formula, symmetry, functional, result
Zr2TcRu, Fm-3m, linear response in PBEsol, electron-phonon coupling constant λ 0.18
layered hexagonal MgMoN2, -, TASK, theoretical energy gap 0.92 eV